Simulation summary

* CaTc2Ge2 (calcium technetium germanide) (space group I4/mmm): r2SCAN largest atomic moment 0.96 μB, magnetisation 0.00 T, size of the spin polarisation at Fermi level 0.00 %, lead of parallel spins over the best other order -7 meV per magnetic atom